Simulation summary

compound	symmetry	system	theory	result
monoclinic Sn₂AuNi₃Sb	Cm	+2% biaxial strain in the (001) plane	DFT (r2SCAN)	d_max from Au to its first coordination shell 2.844 Å; lattice strain perpendicular to the (001) planes -1.745 %
monoclinic AuCl₃ (gold trichloride)	P2₁/c	+0.5% biaxial strain in the (001) plane	HSE06+D3	d_max from Au to its first coordination shell 2.346 Å
monoclinic Cu₇Au₃	C2/m	-1.2% uniaxial strain along [100]	DFT (r2SCAN)	d_max from Au to its first coordination shell 2.798 Å; average strain perpendicular to the loading direction 0.436 %